Crystal  Symmetry  Functional  Magnetization M [μB per atom]
Ca3CrN3  Cmcm  r²SCAN  0.1
Ti2Ru  P-3m1  HSE  0.5
Co$_2$Pt$_3$  C2/m  GGA-PBEsol  1.0
BaLaRu2O6  P4/mmm  r²SCAN  0.3